Simulation summary

VMn3Te8, neutral V-on-Mn antisite in a sheet, 36-atom cell, from the pure elements / DFT (PBEsol) / E_f: -0.4 eV
digallium pentatelluride [I4/m], Pb_Ga defect, 1 in 16 / DFT (r2SCAN) / lattice parameter along the a axis: 8.153 Å / c-axis length: 6.990 Å / average of the 4 shortest interatomic distances from the doping site: 2.996 Å / lattice volume change on a per-atom basis: 1.153 %